DFT results

MgHf4N5 (I4/m), neutral Hf vacancy, 30-atom cell
functional: SG4
N(E) within ~0.4 eV of EF: 0.170 states/eV per atom

tantalum aluminum sulfide (Ta4AlS8) (F-43m)
functional: DFT-PBEsol
bulk elastic modulus: 97 GPa